Task: estimate the DFT (r2SCAN) result for Ag24F48Mg7V (#2).
Answer: largest site-resolved magnetic moment 0.79 μB and volume magnetization μ_0M 0.08 T

Q: What does DFT (r2SCAN) give for Sr10MnRu4O20 (I4/mmm) (remark: the magnetic order is undecided)?
A: The largest site-resolved magnetic moment is 2.70 μB, the volume magnetization μ_0M is 0.00 T, the magnitude of the spin polarization at the Fermi level is 0.00 % and the energy of the lowest non-ferromagnetic order relative to the ferromagnetic state is -1 meV per magnetic atom.

Task: estimate the r2SCAN+U result for Sr4Mg3CdCo4(PO4)8 (P1).
Answer: largest site-resolved magnetic moment 2.59 μB, volume magnetization μ_0M 0.00 T and energy of the lowest non-ferromagnetic order relative to the ferromagnetic state -1 meV per magnetic atom

Q: What does DFT (r2SCAN) give for Fe3Ni5 (I4/mmm)?
A: The largest site-resolved magnetic moment is 3.14 μB, the volume magnetization μ_0M is 1.64 T, the magnitude of the spin polarization at the Fermi level is 50 % and the energy of the lowest non-ferromagnetic order relative to the ferromagnetic state is 57 meV per magnetic atom.

Task: estimate the r2SCAN+U result for inverse trirutile Cr2O6W (#136).
Answer: largest site-resolved magnetic moment 2.40 μB, volume magnetization μ_0M 0.00 T and energy of the lowest non-ferromagnetic order relative to the ferromagnetic state -10 meV per magnetic atom
In the lab, it shows an ordered moment of 2.14 μB (for Cr, 4.2 K).

Q: What does DFT (r2SCAN) give for Ru2VSi (Fm-3m) (remark: the magnetic order is undecided)?
A: The largest site-resolved magnetic moment is 0.94 μB, the volume magnetization μ_0M is 0.00 T, the magnitude of the spin polarization at the Fermi level is 0.00 % and the energy of the lowest non-ferromagnetic order relative to the ferromagnetic state is -3 meV per magnetic atom.

Q: What does DFT (r2SCAN) give for Cu4La3 (#71) (remark: the magnetic order is undecided)?
A: The largest site-resolved magnetic moment is 0.11 μB, the volume magnetization μ_0M is 0.04 T and the magnitude of the spin polarization at the Fermi level is 13 %.

Task: estimate the DFT (r2SCAN) result for Ni6CdSb (Fm-3m).
Answer: largest site-resolved magnetic moment 0.26 μB, volume magnetization μ_0M 0.15 T, magnitude of the spin polarization at the Fermi level 47 % and energy of the lowest non-ferromagnetic order relative to the ferromagnetic state 7 meV per magnetic atom